Computed values

crystal & symmetry & case & theory & remark & result \\
\hline
diffusion of ruthenium along the Σ5 (310)[001] symmetrical tilt grain boundary in body-centered cubic molybdenum & - & - & DFT (PBEsol) & the same calculation in r2SCAN missed its lab check & activation energy including any defect formation (along [001]) 2.31 eV; activation energy including any defect formation (along [1-30]) 2.31 eV; activation energy in the easiest direction minus the bulk's -1.45 eV; activation energy in the easiest direction minus the bulk's, plus the segregation energy -2.11 eV \\
α-AlF3 & R-3c & Bi on Al's site & r2SCAN meta-GGA & - & Bader charge of the Bi atom (defect charge +2) 3.08 e; Bader charge of the Bi atom (defect charge +1) 2.65 e; Bader charge of the Bi atom (defect charge 0) 2.34 e; Bader charge of the Bi atom (defect charge -1) 1.68 e; Bader charge of the Bi atom (defect charge -2) 1.03 e \\
a-InGaZnO$_4$ terminated by OH at an areal density of 6.9 nm⁻² & - & band of the bend of OH bonded to Ga and W (mixed with the W-F stretch of F bonded to W; the lower in wavenumber of 2 such; one mode per cell) at the reacting site after the step O-H* + WF6 → O-WF5* + HF, 1.2 nm² surface cell & DFT (PBEsol) & not checked against measurements; one small patch, and a learned potential made the glass; the product may have lower forms & infrared intensity (per cell, field normal to the surface) 50 km/mol \\
clean anatase TiO$_2$(101) surface & - & F atom (bonded to B; one of 2 alike) of intact adsorbed BF3, surface coverage 0.86 nm⁻² & r²SCAN on r²SCAN+rVV10 geometries & - & Bader charge of F (ground state) -0.83 e; Bader charge of F (with the core hole, counting its charge) 0.01 e; adsorbate's gain of Bader electrons with the core hole (which overstates the charge transfer) 0.13 \\
adsorbate-free Cu (111) facet & - & Cl atom (bonded to Al; Cl-Al 2.08 Å) of intact adsorbed Al2Cl6, surface coverage 1.14 nm⁻² & r²SCAN on r²SCAN+rVV10 geometries & partly dissociated, with a bond stretched by over 18%; at best metastable, as a reacted form is lower; the hole is probably overscreened in this small cell; a charge-transfer final state, so the main line may lie higher & Bader charge of Cl (with the core hole, counting its charge) -0.02 e; adsorbate's gain of Bader electrons with the core hole (which overstates the charge transfer) 0.60 \\
diamond cubic Si & - & bismuth–tellurium defect pair (Bi$_{\mathrm{Si}}$–Te$_{\mathrm{Si}}$), net magnetization 1 μB (q = +2), 0 μB (q = +1) & HSE06 hybrid DFT & one charge is never the lowest (negative U); it has rearranged away from the named sites; the pair isn't bound at some charges & transition level above valence band (+2/+1) 0.05 eV; transition level below conduction band (+2/+1) 1.09 eV \\
NiF$_2$(110) & - & reaction Ni(PMe3)* + PMe3(g) → Ni(PMe3)2* at a top Ni atom (originally bonded to 5 F), 1.20 nm² supercell & HSE06-D3(BJ)//r²SCAN+rVV10 & not checked against measurements & reaction energy of the ligand's uptake 0.41 eV \\
In$_2$O$_3$ (space group Ia-3) with 4.17% of the O atoms replaced by S (1.9×10²¹ cm⁻³) & - & periodically repeated neutral dopants, lattice constants fixed at the undoped r2SCAN values, no SOC & HSE06 on r²SCAN geometries & not checked against measurements & number of free carriers per dopant in the host's bands 0.00; calculated band gap of the undoped host 2.587 eV \\